{"formula": "Ge6SiO8", "sg": "P63mc", "xc": "GGA-PBE", "remark": "doubtful", "mh* (harmonic average over directions) [m_e]": 3.058}
{"formula": "LaAlTa2O8", "sg": "C2", "case": "+2% biaxial strain in the (100) plane, other dimensions held", "xc": "GGA-PBE", "remark": "doubtful", "mh* (harmonic average over directions) [m_e]": 3.000}